Computed values

Formula  Space group  System  Functional  Remark  Result
β-Si$_{3}$N$_{4}$(0001) with a mixed termination of 6.0 NH$_{2}$ nm⁻² and 6.0 NH nm⁻²  -  etch step (*N)2(*NH)Si(CH3) + H2O(g) → (*N)2(*NH)Si(OH) + CH4(g) (H2O replacing CH3), 1.50 nm² cell  r²SCAN+rVV10  this method missed its lab check on barriers; a lower path may exist; the saddle may be that of another motion  E$_{act}$ (adsorbed reactants → TS) 3.09 eV; saddle-point energy relative to the separated-reactant asymptote 2.53 eV; energy barrier for the back reaction from the adsorbed product complex 4.28 eV
initially clean Si(100)-p(2×2) buckled-dimer surface with F at a coverage of 13.5 × 10¹⁴ cm⁻²  -  one impact of a neutral 50 eV Ar atom, incident along the normal, aimed at a point 0.1 Å from the highest Si atom, on a line that passes 1.30 Å from F 0.8 Å above the top and 1.50 Å from F 0.6 Å above the top, slab at 0 K, at the moment of the greatest force on the projectile  RPBE on r²SCAN geometries  not checked against measurements; one trajectory, not a mean  E$_{pot}$ − E$_{pot}$(slab at rest, projectile at ∞) 26.06 eV
rutile TiO2  P42/mnm  Co on Ti's site, charge 0, spin 1/2, about C1 symmetry, nucleus: Co with 6 O at 1.85 to 1.91 Å, part of the defect and with the most spin  DD-PBE0 on HSE06 geometries  not checked against measurements; a lower, rearranged state exists  ⁵⁹Co nuclear quadrupole coupling constant -123 MHz
GaEt3 adsorbed on bare Pd(111)  -  coverage 0.95 per nm², intact  vdW-DF2  the same calculation in r2SCAN+rVV10 missed its lab check; at best metastable, as a reacted form is lower in r2SCAN+rVV10  energy of adsorption, negative when adsorption is favorable -0.93 eV
orthorhombic perovskite PbZrO$_{3}$  No. 55  Sr$_{\mathrm{Zr}}$ defect, with the pure elements as reservoirs  r²SCAN with HSE06 band edges  not checked against measurements  formation energy with the Fermi level at midgap 4.06 eV; stable charge state q at midgap E$_{F}$ -2 e
the reaction Ru(hfac)2(CO)2* → Ru(CF3C(O)CC(CF3)O)(hfac)(CO)2* + H* on Ru(0001) precovered with 5.0 O per nm²  -  1.59 nm² cell, hfac: hexafluoroacetylacetonate  optB88-vdW//rev-vdW-DF2  the same calculation in rev-vdW-DF2 missed its lab check on clean surfaces' barriers; the barrier may be too high, as the path starts above the reactants' lowest state; any barrier to entering the layer is left out  E$_{TS}$ relative to the gas-phase reactant -0.93 eV
the gas-phase dissociation Cr(CO)4(PMe3)⁺ → Cr(CO)3(PMe3)⁺ + CO  -  -  ωB97M-V//ωB97X-D3(BJ)  not checked against measurements; far from the other functionals; the double hybrid and the other functionals disagree; a ground state's spin is unsure  fragmentation energy at 0 K 0.57 eV
S vacancy near the interface of amorphous SiO$_{2}$ on one-layer MoS$_{2}$  -  1.5 Å into the monolayer MoS2 from interface 2, total charge +1, reaction: H in the S vacancy → the vacancy + H on a nearby anion  HSE06+D3(BJ)  one path at one site in one model; may include a change elsewhere in the stack; not checked against measurements  ΔE‡ (forward) 1.71 eV; activation energy of the reverse reaction 1.05 eV; energy of the final state relative to the initial state 0.66 eV
(101) surface of α-cristobalite SiO$_{2}$ with 4.9 Q³ silanols/nm²  -  band of the skeletal bend at CH bonded to two C and Hf (the lower in wavenumber of 2 such; 2 modes per cell) at the reacting site before the step O-Hf(C5H5)(OH)2* + H2O → O-Hf(OH)3* + CpH (earlier: HfCp(NMe2)3 binds at O-H and loses NMe2 as HNMe2, then H2O replaces the grafted group's NMe2 with OH, releasing HNMe2 (twice)), 1.6 nm² cell  r²SCAN+rVV10  such values missed their lab check in r2SCAN+rVV10  intensity-weighted ⟨ν̃_harm⟩ 632 1/cm; vibrational wavenumber in the harmonic approximation with hydrogen exchanged for deuterium 551 1/cm
product complex (PC) for the abstraction MoCl$_{5}$(g) + GeH$_{3}$(g) → MoCl$_{4}$(g) + GeH$_{3}$Cl(g)  -  triplet  PW6B95-D3(BJ)//ωB97X-D3(BJ)  not checked against measurements  relative enthalpy ΔH at 298 K (isolated reactants taken as zero) -257.5 kJ/mol
glassy GeSe  -  reaction Ge-Se + CH3OH → Ge-OCH3 + H-Se of one molecule with one Ge-Se bond, mean over 3 typical bonds  PBE0-D3(BJ) on r²SCAN+rVV10 geometries  barely checked against measurements; a learned potential made the glass; probably about 0.2 eV too low, to judge by coupled cluster on molecules; many such bonds gave no path; at some sites a higher saddle may lie on the way  ΔE‡ relative to the molecule's lowest minimum beside the bond 2.28 eV
Rh  No. 225  random distribution of Sn on the Rh sublattice, 2.9 per 100 lattice sites, atoms at rest, averaged over directions  LDA + Kubo-Greenwood on PBEsol geometries  -  residual electrical resistivity 10.3 μΩ·cm; residual electrical resistivity normalized by defect concentration 3.6 μΩ cm per % of sites